1. third transition state in the aqueous cleavage of the Si-O bond of Si(C3H7)(OH)2-OSiH3 (a cluster model of a low-k film or a silane's monolayer) by HF, 3 further explicit waters, etchant at 1 mol/L, associative path; at this point: Si-O breaks: B3LYP-D4/C-PCM Si-O distance (bond to the leaving group) 2.313 Å, magnitude of the imaginary frequency 122 cm-1